Calculated properties

GGA-PBEsol run on HfSc3In4 (I4/mmm) finished: min. optical phonon freq. at Γ (imag. as negative) = 61.00 cm-1
MACE-MPA-0 (machine-learned potential) run on Cr1 Ge1 S2 (R-3m) (remark: not the ground state) finished: min. optical phonon freq. at Γ (imag. as negative) = 33.75 cm-1